With DFT (r2SCAN), we obtain for N2Zn3 (P-3m1) (face: (0 1 1)) an area fraction of {011} facets in the Wulff shape of 0.0 %.